DFT results

* β-phase Si$_3$N$_4$ (0001) surface functionalized with fluorine at 6.0 atoms/nm² and NH at 6.0 groups/nm², etch step (*N)2(*NH)SiF + HF(g) → (*N)2SiF2···*NH2 (HF adding across the Si-N back bond (to *NH)), in-plane cell area of 1.50 nm²: HSE06-D3(BJ)//r2SCAN+rVV10 with a ωB97M-V cluster correction (remark: r2SCAN+rVV10 missed its lab check on barriers) activation barrier (from the adsorbed state) 1.27 eV, transition-state energy (relative to the separated reactants) 1.08 eV, reverse barrier 0.80 eV
* diamond cubic Si (Fd-3m), C on Si's site next to S on Si's site, charge +1, spin 1/2, about C3v symmetry, nucleus: Si with 4 Si at 2.35 to 2.36 Å, 5.53 Å from the atom with the most spin, mean of 3 alike: DD-PBE0 on HSE06 geometries (remark: sensitive to the k-mesh) net spin on the atom (in its Voronoi cell) 0.014 electrons
* lanthanum-doped monoclinic ZrO$_2$, S.G. P21/c, 6.25% cation-site doping, O-site vacancies 1.56% compensating and 1.56% uncompensated, unstressed, disorder represented by a single Zr$_{30}$La$_2$O$_{62}$ quasirandom cell: r2SCAN+rVV10 (remark: not checked against measurements; the gap is narrow, which makes responses unsure) Hill bulk modulus 154 GPa, Hill shear modulus 85 GPa
* Si$_{0.5}$Ge$_{0.5}$(100)(2×1) at 1 ML H coverage (one H on each dimer atom), reaction Ge-H* + SiH2Cl2 → Ge-Cl* + SiH3Cl, supercell area of 1.22 nm²: ωB97M-V//r2SCAN+rVV10 (remark: r2SCAN+rVV10 missed its lab check on barriers; one random arrangement of the alloy) activation barrier (from the adsorbed state) 1.53 eV, transition-state energy (relative to the separated reactants) 1.14 eV
* gaseous TaCl3(OCH2CF3), name: trichloro(2,2,2-trifluoroethoxo)tantalum: ωB97M-V//ωB97X-D3(BJ) (remark: not checked against measurements; spin-contaminated) adiabatic electron affinity 1.93 eV
* transformation of HF plus Si(GeH$_3$)$_3$(SiH$_2$OH) into SiH$_2$F(OH) plus SiH(GeH$_3$)$_3$ under aqueous conditions, solutes in molecular (undissociated) form, 1 M in pure water, implicit solvation only: r2SCAN-D4/SMD//B3LYP-D4 (remark: checked against only a few measurements; the continuum hydrates HF too weakly) Gibbs energy of reaction at 25 °C -131.1 kJ/mol
* gas-phase reaction TiF4 → TiF3 + F: ωB97M(2)//PBE0-D3(BJ) bond dissociation enthalpy at 298 K 553.0 kJ/mol
* a-InGaZnO$_4$ obtained at a quenching rate of 270 K ps⁻¹, In atom (neighbours O at 2.01, 2.11, 2.15, 2.19 and 2.37 Å; nearest metal Ga at 3.00 Å; 2.38 Å from the defect) at an O vacancy (charge +2; the missing O was bonded to 1 In, 1 Ga and 2 Zn; nearest metals Ga at 2.2 Å, In at 2.4 Å, Zn at 2.7 Å, Zn at 2.9 Å and Ga at 3.3 Å): r2SCAN meta-GGA (remark: not checked against measurements; a learned potential made the glass; without the cell's charged background, about 0.2 eV higher per unit of positive charge; with the core hole its sign may differ) initial-state In 1s binding-energy shift (relative to its element's mean in the defect-free film) 0.84 eV, initial-state In 1s binding-energy shift (relative to the same atom without the defect) 0.63 eV
* Sr-doped m-ZrO$_2$ (P21/c), 3.12 cat% Sr, with 1.56% compensating O vacancies, epitaxially strained to the (001) plane of the polar phase at -2% biaxial strain, in its own lowest-energy orientation, single Zr$_{31}$SrO$_{63}$ SQS: HSE06 on r2SCAN+rVV10 geometries (remark: not checked against measurements) calculated band gap (counting any defect levels) 5.29 eV
* gas-phase reaction Pb(NEt2)2 → Pb(NHEt)(NEt2) + C2H4: ωB97M-V//PBE0-D3(BJ) (remark: not checked against measurements) activation enthalpy at 298 K (one step) 238.7 kJ/mol, Gibbs energy of activation at 298 K and 1 bar (one step) 241 kJ/mol, Gibbs energy of activation at 500 K and 1 bar (one step) 241 kJ/mol, Gibbs energy of activation at 700 K and 1 bar (one step) 241 kJ/mol
* bare TiN(100) surface, reaction iPrOH → OiPr* + H* (by O-H scission, with the H going to the surface's N; iPrOH = isopropanol), supercell area of 1.16 nm²: r2SCAN+rVV10 (remark: its electronic state is in doubt) length of the new H-N bond in the product 1.03 Å
* reaction Rh(CH3C(O)CHC(CH2)O)(acac)2* → Rh(acac)2* + CH3C(O)CHC(CH2)O* on Si-terminated MnP-type RhSi(011) (axes b < a < c), acac: acetylacetonate: rev-vdW-DF2 (remark: the barrier may be too low, as DFT didn't follow the whole path; the saddle is mainly another motion than the bond's breaking) Rh-O distance in the transition state (breaking bond) 2.98 Å, magnitude of the transition state's imaginary frequency (rigid slab) 35 cm-1, net Bader charge on the adsorbate in the transition state -2.62 e, zero-point correction to the forward barrier -0.04 eV
* amorphous In-Ga-Zn oxide (In:Ga:Zn = 5:1:3), O atom (bonded to 3 In and 1 Zn; 3.83 Å from the defect) at interstitial H (charge -1; as H on metal; nearest metals Zn at 1.7 Å, In at 1.8 Å, Zn at 2.6 Å, Zn at 3.1 Å and Ga at 3.2 Å): r2SCAN meta-GGA (remark: not checked against measurements; a learned potential made the glass; usually not the lowest form at this charge; without the cell's charged background, about 0.2 eV higher per unit of positive charge; with the core hole its sign may differ) initial-state O 1s binding-energy shift (relative to its element's mean in the defect-free film) 0.34 eV, initial-state O 1s binding-energy shift (relative to the same atom without the defect) 0.12 eV
* O$_3$* dissociation to O$_2$* + O* on Cl/Rh(111) with 6.0 Cl atoms/nm², A = 1.01 nm²: harmonic transition-state theory on optB88-vdW//rev-vdW-DF2 (remark: the same calculation in rev-vdW-DF2 missed its lab check on clean surfaces' barriers; an adsorbed state may be short-lived; it may split as it lands; the saddle has no imaginary mode on a rigid slab; the saddle is mainly another motion than the bond's breaking) log10 of the forward rate constant in s⁻¹ (200 °C) 11.5, log10 of the forward rate constant in s⁻¹ (300 °C) 11.7, log10 of the forward rate constant in s⁻¹ (400 °C) 11.8
* ZrSiO$_4$ glass, one He atom: r2SCAN+rVV10 (remark: not checked against measurements; a learned potential made the glass) solution energy at the lowest site (from the free gas, negative if bound, median over 5 cells) 0.00 eV, solution energy at the lowest site with zero-point energy (from the free gas, negative if bound, median over 5 cells) 0.03 eV
* layered hexagonal phase of GaN with a lanthanum cation fraction of 16.7%, constrained to stay flat, lattice-matched in plane to wurtzite (0001), biaxially strained by -1%, one SQS supercell (Ga$_{40}$La$_8$N$_{48}$): r2SCAN+rVV10 volume per cation site 26.54 Å³, c/a ratio 1.737, mean in-plane stress (positive if tensile) -6.2 GPa